First-principles data

HfO2:(La,Ta) in the polar Pca2₁ phase, on 6.25% and 6.25% of cation sites respectively, (001) film at 0% biaxial strain, one quasi-random Hf28La2Ta2O64 cell | HSE06 on r2SCAN+rVV10 geometries (remark: not checked against measurements) | calculated E_gap (counting any defect levels): 5.31 eV
gas-phase ion-pair formation e⁻ + GeCl3(dmp) → GeCl2(dmp)⁺ + Cl⁻ + e⁻, dmp: 3-dimethylaminopropyl | ωB97M-V//ωB97X-D3(BJ) (remark: not checked against measurements) | minimum energy thermochemically required for the reaction at 0 K: 5.52 eV
quartz (SiO2) (P3221, trigonal), F_O–V_Si complex, charge 0, spin 1/2, about C1 symmetry, nucleus: O with 1 O at 1.45 Å and 1 Si at 1.69 Å, 2.81 Å from the atom with the most spin | HSE | ¹⁷O A-tensor eigenvalue of smallest magnitude: -5.30 MHz | ¹⁷O HFC principal value Aii (second largest in magnitude): -5.41 MHz | ¹⁷O A-tensor eigenvalue of largest magnitude: -12.0 MHz | core-polarization contribution to the ¹⁷O isotropic hyperfine coupling constant: 1.50 MHz
monoclinic ZrO2 (P21/c, monoclinic), point defect Re_Zr, net spin 3 μB at charge 0 and 2 μB at charge -1 | r²SCAN (remark: the host also self-traps holes; such values missed their lab check) | full width at half maximum of the emission band at 0 K for hole capture at charge -1: 0.50 eV